{"formula": "aqueous cleavage of the Si-O bond of Si(OH)F2-OH by OH⁻", "case": "3 further explicit waters, etchant at 1 mol/L, associative path", "xc": "PBE0-D3(BJ)/SMD//B3LYP-D4", "remark": "this method missed its lab check", "activation free energy at 25 °C (largest rise from the reactants or any earlier minimum) [kJ/mol]": 65.8, "log10 of the reaction rate per bond in 1/s from the Eyring equation at 25 °C with 1 M etchant": 1.3}
{"formula": "aqueous cleavage of the Si-O bond of SiH(OSiH3)2-OSiH3 (a cluster model of hydrogen silsesquioxane) by water (helped by H3PO4)", "case": "3 further explicit waters, etchant at 1 mol/L, associative path", "xc": "ωB97M-V/SMD//B3LYP-D4", "remark": "this method missed its lab check", "activation free energy at 25 °C (largest rise from the reactants or any earlier minimum) [kJ/mol]": 81.1, "log10 of the reaction rate per bond in 1/s from the Eyring equation at 25 °C with 1 M etchant": -1.4, "dilute-limit log k at 25 °C (k = second-order Eyring rate constant per bond in M⁻¹ s⁻¹)": -1.4}
{"formula": "reaction of aqueous OH⁻ with Si(SiH3)3-Br (a cluster model of Si after halogen etching) that breaks the Si-Br bond", "case": "3 further explicit waters, etchant at 1 mol/L, direct path with no adduct", "xc": "ωB97M-V/C-PCM//B3LYP-D4", "remark": "this method missed its lab check; rough, as its top isn't a saddle", "activation free energy at 25 °C (largest rise from the reactants or any earlier minimum) [kJ/mol]": 41.1, "log10 of the reaction rate per bond in 1/s from the Eyring equation at 25 °C with 1 M etchant": 5.6}
{"formula": "aqueous cleavage of the Si-Si bond of Si(SiH3)(PH2)(OH)-SiH3 (a cluster model of silicon with phosphorus) by HF", "case": "3 further explicit waters, etchant at 1 mol/L, an alternative to the lowest path found, associative path", "xc": "ωB97M-V/SMD//B3LYP-D4", "remark": "this method missed its lab check", "activation free energy at 25 °C (largest rise from the reactants or any earlier minimum) [kJ/mol]": 97.3}
{"formula": "aqueous oxidation of the Si-As bond of SiH2(OH)-AsH2 (a cluster model of arsenic-doped silicon) by H2O2", "case": "3 further explicit waters, etchant at 1 mol/L, multistep oxidation", "xc": "LC-ωPBE-D3(BJ)/SMD//B3LYP-D4", "remark": "this method missed its lab check", "activation free energy at 25 °C (largest rise from the reactants or any earlier minimum) [kJ/mol]": 113.9, "log10 of the reaction rate per bond in 1/s from the Eyring equation at 25 °C with 1 M etchant": -7.2}
{"formula": "aqueous cleavage of the Si-Ge bond of Si(OSiH3)3-GeH3 (a cluster model of SiGe under its native oxide) by F⁻", "case": "3 further explicit waters, etchant at 1 mol/L, associative path", "xc": "ωB97M-V/SMD//B3LYP-D4", "remark": "this method missed its lab check; rough, as its top isn't a saddle; ωB97M-V's barriers for Ge and SiGe are far above those from measured etch rates", "activation free energy at 25 °C (largest rise from the reactants or any earlier minimum) [kJ/mol]": 42.7, "log10 of the reaction rate per bond in 1/s from the Eyring equation at 25 °C with 1 M etchant": 5.3}
{"formula": "aqueous cleavage of the Si-N bond of Si(OSi(OH)3)(OH)2-NHSiH3 (a cluster model of nitride with silica on it) by HF2⁻", "case": "3 further explicit waters, etchant at 1 mol/L, an alternative to the lowest path found, associative path", "xc": "r2SCAN-D4/SMD//B3LYP-D4", "remark": "this method missed its lab check; ωB97M-V's Si-N barriers are far below those from measured etch rates", "activation free energy at 25 °C (largest rise from the reactants or any earlier minimum) [kJ/mol]": 38.6}
{"formula": "Si–Si bond-breaking reaction in H2O solution between HF and an edge SiF2-Si unit of the H-saturated Si10 cage representing a silicon (100) facet", "case": "3 further explicit waters, etchant at 1 mol/L, associative path", "xc": "LC-ωPBE-D3(BJ)/SMD//B3LYP-D4", "remark": "this method missed its lab check; B3LYP-D4 and ωB97M-V disagree, so the saddle may be misplaced", "activation free energy at 25 °C (largest rise from the reactants or any earlier minimum) [kJ/mol]": 85.6, "log10 of the reaction rate per bond in 1/s from the Eyring equation at 25 °C with 1 M etchant": -2.2}
{"formula": "the aqueous oxidation of the Si-Si bond of SiH2(OH)-Si(GeH3)3 (a cluster model of SiGe) by peracetic acid", "case": "3 further explicit waters, etchant at 1 mol/L, an alternative to the lowest path found, multistep oxidation", "xc": "LC-ωPBE-D3(BJ)/SMD//B3LYP-D4", "remark": "this method missed its lab check", "activation free energy at 25 °C (largest rise from the reactants or any earlier minimum) [kJ/mol]": 105.2}
{"formula": "the aqueous cleavage of the Si-Si bond of Si(OH)F2-SiH3 (a cluster model of silicon) by water", "case": "3 further explicit waters, in pure water, an alternative to the lowest path found, associative path", "xc": "ωB97M-V/SMD//B3LYP-D4", "remark": "this method missed its lab check", "activation free energy at 25 °C (largest rise from the reactants or any earlier minimum) [kJ/mol]": 96.0}
{"formula": "Si–O bond cleavage in Si(OH)2F-OSiH3 (a cluster model of SiO2) by OH⁻ in aqueous solution", "case": "1 further explicit water, etchant at 1 mol/L, associative path", "xc": "LC-ωPBE-D3(BJ)/SMD//B3LYP-D4", "remark": "this method missed its lab check; with so few waters the separated reactants lie too high, so the etchant seems too reactive", "activation free energy at 25 °C (largest rise from the reactants or any earlier minimum) [kJ/mol]": 50.0, "log10 of the reaction rate per bond in 1/s from the Eyring equation at 25 °C with 1 M etchant": 4.0}
{"formula": "aqueous cleavage of the Si-Si bond of SiF-Si across the dimer of a nine-atom cage cut from Si(100) and capped with H (a cluster model of silicon) by F⁻", "case": "3 further explicit waters, etchant at 1 mol/L, associative path", "xc": "ωB97M-V/C-PCM//B3LYP-D4", "remark": "this method missed its lab check", "activation free energy at 25 °C (largest rise from the reactants or any earlier minimum) [kJ/mol]": 40.5, "log10 of the reaction rate per bond in 1/s from the Eyring equation at 25 °C with 1 M etchant": 5.7}
{"formula": "Ga–O bond cleavage in Ga(OH)2(H2O)-OGa(OH)2(H2O) (a cluster model of Ga2O3) by OH⁻ in aqueous solution", "case": "3 further explicit waters, etchant at 1 mol/L, hydrolysis", "xc": "ωB97M-V/C-PCM//B3LYP-D4", "remark": "this method missed its lab check; the metal has fewer neighbors than in many solids, so may react far more easily than its film; the metal may hold too few waters; ωB97M-V's barriers on metals are below measured ones; forms with a further bridge, which can be much lower, were left out", "activation free energy at 25 °C (largest rise from the reactants or any earlier minimum) [kJ/mol]": 25.5, "log10 of the reaction rate per bond in 1/s from the Eyring equation at 25 °C with 1 M etchant": 8.3}
{"formula": "breaking of the germanium–silicon bond of Ge(OSiH3)3-SiH3, a cluster mimicking SiGe covered by its native oxide, by the HF2⁻ ion in water", "case": "3 further explicit waters, etchant at 1 mol/L, associative path", "xc": "ωB97M-V/C-PCM//B3LYP-D4", "remark": "this method missed its lab check; B3LYP-D4 and ωB97M-V disagree, so the saddle may be misplaced; ωB97M-V's barriers for Ge and SiGe are far above those from measured etch rates", "activation free energy at 25 °C (largest rise from the reactants or any earlier minimum) [kJ/mol]": 171.2, "log10 of the reaction rate per bond in 1/s from the Eyring equation at 25 °C with 1 M etchant": -17.2}
{"formula": "ethylenediamine-assisted Si–O hydrolysis step in the aqueous etching of SiO2 (modeled by the SiF3-OSiH3 cluster)", "case": "3 further explicit waters, etchant at 1 mol/L, a second alternative to the lowest path found, associative path", "xc": "LC-ωPBE-D3(BJ)/SMD//B3LYP-D4", "remark": "this method missed its lab check; rough, as a constrained structure stands in for a saddle", "activation free energy at 25 °C (largest rise from the reactants or any earlier minimum) [kJ/mol]": 55.1}
{"formula": "wet-etch step in which aqueous HF and H3O⁺ together break the Si-O bond of the SiGe oxide model SiF3-OGe(OH)3", "case": "3 further explicit waters, etchant at 1 mol/L, its parts already together, associative path", "xc": "ωB97M-V/SMD//B3LYP-D4", "remark": "this method missed its lab check", "activation free energy at 25 °C (largest rise from the reactants or any earlier minimum) [kJ/mol]": 37.9, "log10 of the per-bond transition state theory rate in s⁻¹ at 25 °C with 1 M preformed etchant complex": 6.2}
{"formula": "the aqueous cleavage of the Si-O bond of Si(OH)2F-OSiH3 (a cluster model of SiO2) by H2PO4⁻", "case": "3 further explicit waters, etchant at 1 mol/L, associative path", "xc": "ωB97M-V/C-PCM//B3LYP-D4", "remark": "this method missed its lab check", "activation free energy at 25 °C (largest rise from the reactants or any earlier minimum) [kJ/mol]": 40.4, "log10 of the reaction rate per bond in 1/s from the Eyring equation at 25 °C with 1 M etchant": 5.7}
{"formula": "aqueous oxidation of the Si-Si bond of SiH-Si under the dimer of a nine-atom cage cut from Si(100) and capped with H (a cluster model of silicon) by H2O2", "case": "3 further explicit waters, etchant at 1 mol/L, multistep oxidation", "xc": "r2SCAN-D4/SMD//B3LYP-D4", "remark": "this method missed its lab check", "activation free energy at 25 °C (largest rise from the reactants or any earlier minimum) [kJ/mol]": 79.0, "log10 of the reaction rate per bond in 1/s from the Eyring equation at 25 °C with 1 M etchant": -1.0}
{"formula": "Si–Ge bond cleavage in SiH(SiH3)2-GeH3 (a cluster model of SiGe) by OH⁻ in aqueous solution", "case": "3 further explicit waters, etchant at 1 mol/L, an alternative to the lowest path found, direct path with no adduct", "xc": "ωB97M-V/C-PCM//B3LYP-D4", "remark": "this method missed its lab check; ωB97M-V's barriers for Ge and SiGe are far above those from measured etch rates", "activation free energy at 25 °C (largest rise from the reactants or any earlier minimum) [kJ/mol]": 61.2}
{"formula": "H2SO4 attack on a SiF3-OSi(OH)3 cluster representing SiO2 with Si–O bond rupture in aqueous medium", "case": "3 further explicit waters, etchant at 1 mol/L, its parts already together, associative path", "xc": "ωB97M-V/SMD//B3LYP-D4", "remark": "this method missed its lab check", "activation free energy at 25 °C (largest rise from the reactants or any earlier minimum) [kJ/mol]": 58.3, "log10 of the per-bond transition state theory rate in s⁻¹ at 25 °C with 1 M preformed etchant complex": 2.6}
{"formula": "acidic Hf–N hydrolysis of Hf(OH)3-NH2 (oxidized Hf nitride surface cluster) with H3O⁺(aq)", "case": "3 further explicit waters, etchant at 1 mol/L, hydrolysis", "xc": "ωB97M-V/SMD//B3LYP-D4", "remark": "this method missed its lab check; the metal has fewer neighbors than in many solids, so may react far more easily than its film; the metal may hold too few waters; ωB97M-V's barriers on metals are below measured ones", "activation free energy at 25 °C (largest rise from the reactants or any earlier minimum) [kJ/mol]": 52.4, "log10 of the reaction rate per bond in 1/s from the Eyring equation at 25 °C with 1 M etchant": 3.6}
{"formula": "Ge-Si bond oxidation in SiGe (modeled as a GeH(SiH3)(OH)-SiH3 cluster) by peracetic acid (PAA) in aqueous solution", "case": "3 further explicit waters, etchant at 1 mol/L, an alternative to the lowest path found, one-step oxidation", "xc": "r2SCAN-D4/SMD//B3LYP-D4", "remark": "this method missed its lab check; ωB97M-V's barriers for Ge and SiGe are far above those from measured etch rates", "activation free energy at 25 °C (largest rise from the reactants or any earlier minimum) [kJ/mol]": 54.0}
{"formula": "aqueous cleavage of the Si-O bond of Si(OH)3-OB(OH)3⁻ (a cluster model of borosilicate glass) by F⁻", "case": "3 further explicit waters, etchant at 1 mol/L, an alternative to the lowest path found, associative path", "xc": "ωB97M-V/C-PCM//B3LYP-D4", "remark": "this method missed its lab check; continuum solvation is poor at so high a charge", "activation free energy at 25 °C (largest rise from the reactants or any earlier minimum) [kJ/mol]": 75.3}
{"formula": "the aqueous cleavage of the Si-O bond of SiF3-OSi(NH2)3 (a cluster model of silicon oxynitride) by acid hydrolysis with H3O⁺", "case": "3 further explicit waters, etchant at 1 mol/L, an alternative to the lowest path found, associative path", "xc": "ωB97M-V/SMD//B3LYP-D4", "remark": "this method missed its lab check; rough, as a constrained structure stands in for a saddle", "activation free energy at 25 °C (largest rise from the reactants or any earlier minimum) [kJ/mol]": 37.9}